formula & space group & case & functional & remark & result \\
\hline
4H-SiC & - & P–vacancy complex (P$_{\mathrm{Si}}$–V$_{\mathrm{Si}}$), hk configuration on the Si sublattice, M = 2 μB (q = +1) and 3 μB (q = 0), metastable geometry in the +1 charge state & HSE06 + one-dimensional multiphonon theory & the same atoms are lower as another defect; may be a broken-symmetry spin state; the spin is unsure; such values missed their lab check badly, and real capture can be far faster & direct multiphonon capture cross-section at 300 K (hole capture at charge 0) 5.5e-17 cm²; direct multiphonon capture cross-section at 150 K (hole capture at charge 0) 5.6e-17 cm²; direct multiphonon capture cross-section at 450 K (hole capture at charge 0) 6.8e-17 cm²; direct multiphonon capture coefficient at 300 K (hole capture at charge 0) 5e-10 cm³/s; activation energy of the capture cross-section near 300 K (hole capture at charge 0) 0.01 eV \\
the gas-phase protolysis BBr3 + CH3SH → BBr2SCH3 + HBr & - & - & PBE0-D3(BJ)//ωB97X-D3(BJ) & - & reaction enthalpy at 298 K -22.8 kJ/mol \\
solute B atom at the [001] symmetric tilt CSL boundary Σ17(410) in fcc Cu & - & one solute per 0.79 nm² of boundary area & RPBE & the same calculation in r2SCAN missed its lab check & segregation energy from an interstitial site in bulk Cu (negative if bound) (most stable site) -1.23 eV \\
amorphous ternary oxide containing indium and gallium in a mole ratio of 1 to 5 & - & O atom (bonded to 3 Ga; 2.81 Å from the defect) at an O vacancy (charge +2; the missing O was bonded to 3 Ga; nearest metals Ga at 1.8 Å, Ga at 2.0 Å, Ga at 2.3 Å, Ga at 2.5 Å and Ga at 3.2 Å) & r2SCAN meta-GGA & such values missed their lab check; a learned potential made the glass; includes a lasting rearrangement of the glass & quadrupole coupling C_Q of ¹⁷O 6.40 MHz; field-gradient asymmetry η 0.41 \\
Si(100)-(2×1), with one OH and one H on each dimer, and every OH on the same side of the row & - & band of the C-C stretch of CH3 bonded to C (mixed with the rock of CH3 bonded to C; the higher in wavenumber of 2 such; 2 modes per cell) at the reacting site after the step O-H* + Hf(NEtMe)4 → O-Hf(NEtMe)3* + HNEtMe, 1.2 nm² cell & r²SCAN+rVV10 & the product may have lower forms & mean length of the stretching bonds 1.524 Å; Cartesian force constant between the bond's two atoms (along the bond) 17.6 eV/Å²; share of the named motion in the band 32 % \\
reaction Ni(acac)2* + H* → Ni(acac)* + Hacac* on Al/Ni-terminated NiAl(110) precovered with 11.0 H per nm² & - & 1.64 nm² cell, Hacac: acetylacetone (enol), acac: acetylacetonate & RPBE//rev-vdW-DF2 & a lower path, on which other bonds change too, may exist; only an estimate, as no saddle converged; the clean surface's cell may differ in width; the clean surface's value is doubtful; it binds differently on the clean surface & energy of the transition state less that on the clean surface, both relative to the gas 0.46 eV \\
interstitial H at the interface between SiO$_2$ and Si$_{0.5}$Ge$_{0.5}$(001) strained to the Si lattice & - & host a-SiO$_2$, depth from interface 1: 0.6 Å, bonded neighbors: 1 Si at q = +1, 1 Si at q = -1 & HISS & one site in one model; shallow levels aren't counted; includes a wider rearrangement of the stack; its rebonding leaves an atom further out short of a bond & stable charge with the Fermi level at the VBM of Si0.5Ge0.5 1 e; stable charge with the Fermi level at the CBM of Si0.5Ge0.5 0.00 e \\
amorphous In-Ga-Zn-O (In:Ga:Zn = 2:3:1) & - & Ga atom (bonded to 4 O; 2.30 Å from the defect) at interstitial H (charge -1; as a hydroxyl; nearest metals Ga at 2.3 Å, In at 2.8 Å, In at 2.8 Å, In at 2.9 Å and Ga at 2.9 Å) & LAK on r²SCAN geometries & such values missed their lab check; a learned potential made the glass; metals trap two of the electrons, and in HSE06 such forms are almost never as stable as charge +1; includes a lasting rearrangement of the glass & quadrupole coupling C_Q of ⁷¹Ga -14.9 MHz \\
added Mn atom in a-Si$_2$N$_2$O & - & in charge state +1, E$_F$ = (E$_{VBM}$ + E$_{CBM}$)/2, averaged over the most favourable site per cell & HSE06 on r²SCAN geometries & not checked against measurements; a learned potential made the glass; the guest binds to a flaw of the glass in some cells & solution energy (against a free Mn atom) -1.52 eV \\
rearranged form of bare monoclinic HfO2(001), then modified (O replaced by 2 Cl: 2.8 per nm²) & - & recoil ejection of HfCl from the surface, kick along the outward normal to the group HfCl as a whole with ligands that it shared with its neighbours, which has 5 Hf-O, 1 Hf-Cl and 1 Cl-Hf bonds to the surface and whose Hf lies 3.62 Å below the highest atom, 1.06 nm² cell at 0 K & r2SCAN meta-GGA & - & mean Bader charge of the Cl bonded to it (before the kick) -0.71 e; mean Bader charge of the Hf bonded to it (before the kick) 2.56 e; mean Bader charge of the O bonded to it (before the kick) -1.27 e \\
alpha-cristobalite SiO$_2$ (101) surface carrying 4.9 × 10¹⁴ single silanols/cm² & - & band of the bend of OH bonded to Si (the higher in wavenumber of 2 such; one mode per cell) at the reacting site before the step Hf-O-H* + SiMe3(NMe2) → Hf-O-SiMe3* + HNMe2 (earlier: HfCl4 binds at O-H and loses Cl as HCl, then H2O replaces the grafted group's Cl with OH, releasing HCl (three times)), 1.6 nm² surface cell & rev-vdW-DF2 & such values missed their lab check in r2SCAN+rVV10 & harmonic wavenumber 1074 cm-1 \\
Si0.5Ge0.5(100)-(2×1), with one H on each dimer atom & - & O atom (in CH3O; bonded to C, and to Si of the surface) of reacted HCHO (turned into CH3O (with H from the slab, on Si)), coverage 0.82 per nm² & HSE06 ΔSCF on r²SCAN+rVV10 geometries & one random arrangement of the alloy; other products may be lower & core-level O 1s binding energy (from the vacuum level of the adsorbate-free surface, calibrated to one measured line) 536.34 eV \\
amorphous ternary oxide containing gallium and zinc in a mole ratio of 1 to 5 & - & O atom (bonded to 4 Zn; 2.71 Å from the defect) at interstitial H (charge -1; as H on metal; nearest metals Zn at 1.6 Å, Zn at 1.8 Å, Zn at 3.1 Å, Zn at 3.2 Å and Ga at 3.3 Å) & LAK on r²SCAN geometries & such values missed their lab check; a learned potential made the glass; usually not the lowest form at this charge & quadrupole coupling C_Q of ¹⁷O -1.78 MHz \\
amorphous In-Ga-Zn-O (In:Ga:Zn = 1:4:1) & - & Ga atom (bonded to 4 O; 3.65 Å from the defect) at interstitial H (charge +1; as a hydroxyl; nearest metals Ga at 2.4 Å, Ga at 2.4 Å, Ga at 2.7 Å, In at 3.1 Å and Ga at 3.1 Å) & LAK on r²SCAN geometries & such values missed their lab check; a learned potential made the glass & quadrupole coupling C_Q of ⁷¹Ga 17.2 MHz \\
bromine-doped 2H-WSe$_2$ (P63/mmc) at a doping level of 6.7×10²⁰ atoms/cm³ (2.08% Se-site substitution) & - & layered bulk, neutral dopants in a periodic supercell, undoped r2SCAN+rVV10 lattice parameters, without SOC & HSE06 on r²SCAN+rVV10 geometries & this method missed its lab check; its carriers are neither clearly free nor bound & computed change in the band gap on doping (between the host-like band edges) -0.052 eV \\
monoclinic ZrO2 & P21/c & Li on Zr's site, charge -2, spin 1/2, about C1 symmetry, nucleus: Zr with 7 O at 2.03 to 2.25 Å, 2.17 Å from the atom with the most spin & r²SCAN on HSE06 geometries & this charge is never the stable one; the isotropic part is numerically unsure by about 3 MHz; the isotropic part lacks core polarization; in a test radical the isotropic part was over 25% off the all-electron value & isotropic ⁹¹Zr hyperfine coupling a 12.3 MHz \\
cubic GaAs & - & B–vacancy complex (B$_{\mathrm{Ga}}$–V$_{\mathrm{As}}$), charge 0, spin 1/2, about Cs symmetry, nucleus: B with 3 As at 2.06 to 2.07 Å, part of the defect and with the most spin & DD-PBE0 on HSE06 geometries & this charge is never the stable one & isotropic ¹¹B hyperfine coupling a 103 MHz; axial ¹¹B hyperfine coupling b (A∥ = a + 2b) 28.9 MHz; quadrupole coupling eQVzz/h of ¹¹B 0.40 MHz; net spin on the atom (in its Voronoi cell) 0.555 electrons \\
(0001) surface of AlN with three fluorine atoms for every four outermost aluminum atoms & - & surface Al atom (bonded to 3 N; 2.0 Å below the adsorbate-free surface's top heavy atom) beside intact adsorbed acetylacetone (enol), 1.00 nm⁻² coverage & r²SCAN ΔSCF on r²SCAN+rVV10 geometries & its lab check passed, but had no case like this; the slab has an unscreened polarization field; a bond of the surface opens & final-state (screening) part of the Al 2p3/2 shift (relative to the substrate's own line) 0.20 eV \\
the reaction Ni(CH2CHCH2)Cp(g) + 44/5 O2(g) → Ni(s) + 8 CO2(g) + 17/5 H2(g) + 8/5 H2O(g) & - & - & rev-vdW-DF2 & this method missed its lab check, putting depositions too far uphill & electronic reaction energy -36.63 eV; reaction free energy with each gas at 1 bar (200 °C) -38.47 eV; reaction free energy with each gas at 1 bar (300 °C) -38.79 eV; reaction free energy with each gas at 1 bar (400 °C) -39.12 eV \\
GaP (F-43m) with Al on 3.12% of the Ga sites (7.7×10²⁰ cm⁻³) & - & periodic array of neutral dopants, at the undoped r2SCAN lattice, no spin-orbit coupling & TASK on r²SCAN geometries & not checked against measurements & computed band gap of the undoped host 2.371 eV; computed gap between the doped cell's filled and empty bands (at the sampled k-points) 2.367 eV \\
zincblende CdTe & F$\bar{4}$3m & Cl–vacancy complex (Cl$_{\mathrm{Te}}$–V$_{\mathrm{Cd}}$), lowest-energy configuration for each charge state & r2SCAN meta-GGA & not checked against measurements & relaxation volume (charge +1, Fermi level at the valence band top) -8.1 Å³; relaxation volume (charge +1, Fermi level at the conduction band bottom) 4.6 Å³; slope of the formation energy with tensile biaxial strain in the (001) plane (charge +1, Fermi level at the valence band top, minimum over orientations) -11 meV/%; slope of the formation energy with tensile biaxial strain in the (001) plane (charge +1, Fermi level at the valence band top, maximum over orientations) 62 meV/%; slope of the formation energy with tensile strain under uniaxial stress along [110] (charge +1, Fermi level at the valence band top, minimum over orientations) -9 meV/%; slope of the formation energy with tensile strain under uniaxial stress along [110] (charge +1, Fermi level at the valence band top, maximum over orientations) 57 meV/% \\
added Ir atom in a-Si$_4$O$_5$N$_2$ & - & E$_F$ at midgap & DD-PBE0 on r²SCAN geometries & not checked against measurements; a learned potential made the glass & most stable charge state 0.00 e \\
the gas-phase ligand exchange TiF4 + SnCl4 → TiClF3 + SnCl3F & - & - & PW6B95-D3(BJ)//ωB97X-D3(BJ) & not checked against measurements & reaction enthalpy at 298 K 57.7 kJ/mol \\
reaction Ni(tmeda)Cl2* → Ni(CH3N(CH2)CH2CH2N(CH3)CH3)Cl2* + H* on Ni/Si-terminated NiSi(111) precovered with 7.8 Ni per nm² & - & 1.54 nm² cell, tmeda: tetramethylethylenediamine & harmonic transition-state theory on RPBE//rev-vdW-DF2 & may be too fast, as any rise to the separated fragments isn't counted; may be bound too weakly, as this method favours another spin & log10 of the reaction probability per collision from the gas (300 °C) -6.2 \\